Q: What does r2SCAN give for CoO2 (Pa-3)?
A: The net magnetic moment μ is 0.33 Bohr magnetons per atom.

Q: What does r2SCAN give for LiTaPd2 (C2/m) (non-spin-polarized)?
A: The theoretical density is 10.78 g/cm³, the cohesive energy of the solid is 4.71 eV per atom and the DOS at the Fermi level is 0.521 per eV per atom.

Task: estimate the the Wannier-Mott model (on r²SCAN's masses and permittivity) result for lanthanum sesquiselenide (La2Se3) (P-3m1).
Answer: calculated exciton binding energy included in the optical gap 0.07 eV

Q: What does HSEsol give for KPrS2 (R-3m) (remark: 4f moments left out)?
A: The net magnetic moment μ is 0.00 Bohr magnetons per atom.